First-principles data

According to r2SCAN+rVV10, a neutral vacancy on the Te sublattice (V_Te) in AgSr2Li2AsTe2 (P6_3/mmc, hexagonal) has a change of the net moment by a vacancy of 0.00 μB.

At the r2SCAN level, a neutral vacancy on the Si sublattice (V_Si) in pyrochlore-type scandium disilicate shows a change of the net moment by a vacancy of 0.00 μB.

According to r2SCAN, a neutral vacancy on the Pt sublattice (V_Pt) in Ga3Pt5 (Cmmm, orthorhombic) has a change of the net moment by a vacancy of 0.00 μB.

According to r2SCAN, a neutral vacancy on the In sublattice (V_In) in In2RhZr7 (P4/mmm, tetragonal) has a change of the net moment by a vacancy of 0.00 μB.

According to r2SCAN+rVV10, a neutral vacancy on the In sublattice (V_In) in ordered In0.5Al0.5Sb (P-4m2, tetragonal) has a change of the net moment by a vacancy of 0.00 μB.

At the r2SCAN level, a neutral vacancy on the O sublattice (V_O) in Mo3Nb2O14 (Pmn2_1, orthorhombic) shows a change of the net moment by a vacancy of 0.00 μB.

According to r2SCAN, a neutral Li vacancy in LiPt (R-3m) has a change of the net moment by a vacancy of 0.00 μB.

According to r2SCAN, a neutral vacancy on the Pt sublattice (V_Pt) in half-Heusler SnPtTh has a change of the net moment by a vacancy of 0.00 μB.

According to r2SCAN+rVV10, a neutral vacancy on the Cu sublattice (V_Cu) in Cu3AsTe4 (I-42m, tetragonal) has a change of the net moment by a vacancy of 0.00 μB.

According to r2SCAN, a neutral vacancy on the Si sublattice (V_Si) in Lu14Si14O47 (P1, triclinic) has a change of the net moment by a vacancy of 0.00 μB.

At the r2SCAN level, a neutral vacancy on the N sublattice (V_N) in In6PtPd4Ni13N4 (Pmm2, orthorhombic) shows a change of the net moment by a vacancy of 0.00 μB.

At the r2SCAN level, a neutral vacancy on the Se sublattice (V_Se) in Ca4As2Se (R-3m, rhombohedral) shows a change of the net moment by a vacancy of 0.00 μB.

According to r2SCAN+rVV10, a neutral Cd vacancy in rock-salt CdS (Fm-3m) has a change of the net moment by a vacancy of 0.00 μB.

At the r2SCAN+rVV10 level, a neutral vacancy on the S sublattice (V_S) in Li3GeS (R-3m, rhombohedral) shows a change of the net moment by a vacancy of 0.00 μB.

At the r2SCAN level, a neutral vacancy on the N sublattice (V_N) in CaSiN2 (calcium silicon nitride) (I-42d, tetragonal) shows a change of the net moment by a vacancy of 1 μB.

At the r2SCAN level, a neutral O vacancy in KBa3Sr4Ir4Ta4O24 (P-3m1) shows a change of the net moment by a vacancy of -0.52 μB.

According to r2SCAN, a neutral O vacancy in MgSi(BO3)2 (R-3) has a change of the net moment by a vacancy of 0.00 μB.

According to r2SCAN+rVV10, a neutral vacancy on the La sublattice (V_La) in IrLa2Te (R-3m, rhombohedral) has a change of the net moment by a vacancy of 0.00 μB.

At the r2SCAN level, a neutral vacancy on the Ga sublattice (V_Ga) in Ga4Rh8Sc3Ca (Pm-3m, cubic) shows a change of the net moment by a vacancy of 0.00 μB.

At the r2SCAN+rVV10 level, a neutral vacancy on the O sublattice (v_O) in LaVO4 (lanthanum vanadate) (I4_1/a, tetragonal) shows a change of the net moment by a vacancy of 2 μB.

At the r2SCAN level, a neutral vacancy on the Ca sublattice (V_Ca) in Al2CaTe4 (I422, tetragonal) shows a change of the net moment by a vacancy of 0.00 μB.

At the r2SCAN level, a neutral vacancy on the Cu sublattice (V_Cu) in Au3CuPa2 (Fmmm, orthorhombic) shows a change of the net moment by a vacancy of 0.06 μB.

At the r2SCAN level, a neutral Se vacancy in Na3LiW2Mo4Se8 (P-1) shows a change of the net moment by a vacancy of 0.00 μB.

According to r2SCAN, a neutral vacancy on the Be sublattice (V_Be) in Be2Li6O5 (C2, monoclinic) has a change of the net moment by a vacancy of 2 μB.

At the r2SCAN level, a neutral vacancy on the Co sublattice (V_Co) in Ir3CoMo4 (Pmm2, orthorhombic) shows a change of the net moment by a vacancy of 0.87 μB.

At the r2SCAN level, a neutral vacancy on the N sublattice (V_N) in Zr12Li23N23 (P1, triclinic) shows a change of the net moment by a vacancy of 0.00 μB.

At the r2SCAN level, a neutral vacancy on the C sublattice (V_C) in Zr2UC3 (P-3m1, trigonal) shows a change of the net moment by a vacancy of 0.17 μB.

At the r2SCAN+rVV10 level, a neutral vacancy on the Se sublattice (V_Se) in Zn2Sr3As2Se2 (R-3m, rhombohedral) shows a change of the net moment by a vacancy of 0.12 μB.

According to r2SCAN, a neutral vacancy on the Co sublattice (V_Co) in LiMgPdSn-type AlCoFeTi has a change of the net moment by a vacancy of 1.41 μB.

According to r2SCAN, a neutral vacancy on the N sublattice (V_N) in Ga4NiN5 (P-4m2, tetragonal) has a change of the net moment by a vacancy of 0.00 μB.

According to r2SCAN, a neutral vacancy on the S sublattice (V_S) in Ba3KSiS3 (I-43m, cubic) has a change of the net moment by a vacancy of 0.11 μB.

At the r2SCAN+rVV10 level, a neutral Zn vacancy in Cs4ZnSe3 (P-1) shows a change of the net moment by a vacancy of 0.00 μB.